PBE0@PBE predicts that Ba$_2$Zr$_6$BCl$_{17}$ (I4/m) (at a pressure of 1 GPa) has a theoretical band gap of 2.38 eV.